With rVV10, we obtain for Zr₃S₄Te₂ (space group P3m1) (-3% (0001) biaxial strain) a lowest optical-branch frequency at the BZ center (negative for an imaginary mode) of 20.70 cm⁻¹. With MACE-MPA-0 (machine-learned potential), we obtain for Sn₂Si₃C₄Ge (space group I-4m2) a formation energy from the elements of 0.3 eV/atom. With PBEsol, we obtain for CuGa₃Sb₂Te₂ (space group P-4m2) a bulk elastic modulus of 53 GPa. Calculations on Na₃LiCl₃Br (space group P4/mmm) with r2SCAN yield a m_e* of 0.40 m_e.